Crystal	Case	Method	Remark	Initial-state contribution to the In 1s binding energy shift from the average over In atoms in the defect-free film [eV]	ΔEB(In 1s, initial state) with respect to the same site in the defect-free cell [eV]
amorphous InGaZnO4 (a-InGaZnO4)	In atom (bonded to 5 O; 2.73 Å from the defect) at interstitial H (charge -1; as H on metal; nearest metals Zn at 1.6 Å, Zn at 1.8 Å, In at 2.7 Å, In at 2.7 Å and Zn at 3.2 Å)	r²SCAN	not checked against measurements; a learned potential made the glass; usually not the lowest form at this charge; includes a lasting rearrangement of the glass; without the cell's charged background, about 0.2 eV higher per unit of positive charge; with the core hole its sign may differ	-0.21	-0.13